Calculated properties

1. TlW3Re3Se8 in R3: DFT-HSE06 net magnetic moment μ 0.00 μ_B/atom
2. Cs₄AgNi₂AuO₈ in Cm, No. 8: r²SCAN+U (remark: the magnetic order is undecided) net magnetic moment μ 0.12 μ_B/atom